| Crystal | Space group | System | Functional | Calculated largest eigenvalue gap in the neighborhood of the Fermi level [eV] | Calculated occupied-unoccupied gap [eV] |
|---|---|---|---|---|---|
| Cs2RbK2CuSb2 | R-3m | neutral Cs-on-K antisite, 32-atom cell | revPBE0 | 2.419 | 2.419 |
| LaAuS2 | Pbcm, #57 | - | r2SCAN0 | 2.937 | 2.937 |